Calculated properties

Task: estimate the r2SCAN+rVV10 result for Cu(111) with adsorbed WO₂Cl₂ and no other surface species or termination layer (associative (non-dissociative) adsorption at 1.14 nm⁻²) (remark: at best metastable, as a reacted form is lower in r2SCAN+rVV10).
Answer: Q_Bader(adsorbate), net -0.19 e and work function shift upon adsorption -0.16 eV

Task: estimate the rev-vdW-DF2 result for CH₂OH adsorbed on the Mo(110) surface precovered with 10.7 × 10^14 F atoms/cm² (simulation cell of 1.12 nm² in the surface plane) (remark: the layer rearranges into a higher form than its reference, and a lower one may exist; the layer has a lower arrangement that the search missed).
Answer: adsorbate net charge from Bader charge analysis -0.24 e, adsorbate-induced work function change -0.21 eV and highest adsorbate normal-mode frequency (harmonic approximation) 3303 cm⁻¹

Task: estimate the r2SCAN+rVV10 result for Si2Cl6 adsorbed on α-cristobalite SiO2(101) with 4.9 single silanols per nm² (coverage 0.61 per nm², intact).
Answer: Q_Bader(adsorbate), net 0.02 e and adsorption-induced vacuum level shift 0.00 eV

Task: estimate the rev-vdW-DF2 result for Mo(N(CH3)2)(NH2) adsorbed on Mo/N-terminated β-Mo2N(001).
Answer: adsorbate net charge from Bader charge analysis -0.43 e, ΔΦ upon adsorption (1 adsorbate per 1.08 nm²) -0.70 eV and highest adsorbate normal-mode frequency (harmonic approximation) 3402 cm⁻¹

Q: What does rev-vdW-DF2 give for CO₂ adsorbed on the Rh(111) surface precovered with 6.0 × 10^14 O atoms/cm² (simulation cell of 1.01 nm² in the surface plane)?
A: The adsorbate net charge from Bader charge analysis is 0.00 e, the adsorbate-induced work function change is -0.24 eV and the highest adsorbate normal-mode frequency (harmonic approximation) is 2323 cm⁻¹.

Task: estimate the rev-vdW-DF2 result for HF adsorbed on the Ir(211) surface precovered with 3.7 × 10^14 N atoms/cm² (simulation cell of 1.09 nm² in the surface plane).
Answer: adsorbate net charge from Bader charge analysis -0.03 e, adsorbate-induced work function change 0.08 eV and highest adsorbate normal-mode frequency (harmonic approximation) 3489 cm⁻¹

Task: estimate the rev-vdW-DF2 result for SiH3SiH2 adsorbed on Ni/Si-terminated NiSi(111) precovered with 1.9 (Cp) per nm² (1.54 nm² cell).
Answer: adsorbate net charge from Bader charge analysis -0.10 e, adsorbate-induced work function change 0.29 eV and highest adsorbate normal-mode frequency (harmonic approximation) 2143 cm⁻¹

Task: estimate the rev-vdW-DF2 result for HCl* on Si-terminated tetragonal MoSi₂(112) with Cl* preadsorbed at 4.8 nm⁻² (simulation cell of 1.24 nm² in the surface plane).
Answer: adsorbate net charge from Bader charge analysis -0.01 e, adsorbate-induced work function change -0.01 eV and highest adsorbate normal-mode frequency (harmonic approximation) 2604 cm⁻¹

Task: estimate the r2SCAN+rVV10 result for SiBr₄/H(1 ML, fcc)/Ru(0001) (associative (non-dissociative) adsorption at 0.99 nm⁻²).
Answer: Q_Bader(adsorbate), net 0.00 e and work function shift upon adsorption -0.13 eV

Q: What does r2SCAN+rVV10 give for HfCp(NMe2)3 adsorbed on Si(100)-(2×1), with one Cl on each dimer atom (coverage 0.85 per nm², intact) (remark: the gap nearly closes, so it's sensitive to the cell and method)?
A: The Q_Bader(adsorbate), net is 0.05 e and the adsorption-induced vacuum level shift is -0.18 eV.

Task: estimate the r2SCAN+rVV10 result for pyrrole adsorbed on bare CoSi2(111), ending in a Si-Co-Si trilayer (associative (non-dissociative) adsorption at 0.91 nm⁻²).
Answer: Q_Bader(adsorbate), net 0.07 e and work function shift upon adsorption -1.16 eV

Task: estimate the r2SCAN+rVV10 result for SiH2I2 adsorbed on bare amorphous InGaZnO4 (coverage 0.86 per nm², intact) (remark: one small patch, and a learned potential made the glass; at best metastable, as a reacted form is lower in r2SCAN+rVV10).
Answer: Q_Bader(adsorbate), net 0.40 e and adsorption-induced vacuum level shift -0.27 eV

Task: estimate the r2SCAN+rVV10 result for AlMe3 adsorbed on GaN(0001), with NH2 on three in four of the top Ga atoms and NH3 on the rest (coverage 0.95 per nm², intact) (remark: the slab has an unscreened polarization field).
Answer: Q_Bader(adsorbate), net 0.00 e and adsorption-induced vacuum level shift 1.02 eV

Task: estimate the r2SCAN+rVV10 result for W(110) with adsorbed CF₂ and no other surface species or termination layer (associative (non-dissociative) adsorption at 0.88 nm⁻²) (remark: at best metastable, as a reacted form is lower in r2SCAN+rVV10).
Answer: Q_Bader(adsorbate), net -0.93 e and work function shift upon adsorption -0.02 eV

Q: What does r2SCAN+rVV10 give for PH3 adsorbed on aminated monoclinic HfO2(001), with 3.8 bridging NH2 and 3.8 bridging OH per nm² (coverage 0.95 per nm², intact) (remark: the surface is metastable, as it has a lower form)?
A: The Q_Bader(adsorbate), net is 0.05 e and the adsorption-induced vacuum level shift is -0.37 eV.

Task: estimate the rev-vdW-DF2 result for SiCl adsorbed on Sc/Si-terminated ScSi(010) (axes c < a < b) (remark: a bond is so stretched that an adsorbate may be little more than its pieces).
Answer: adsorbate net charge from Bader charge analysis -1.31 e, ΔΦ upon adsorption (1 adsorbate per 1.16 nm²) 0.81 eV and highest adsorbate normal-mode frequency (harmonic approximation) 294 cm⁻¹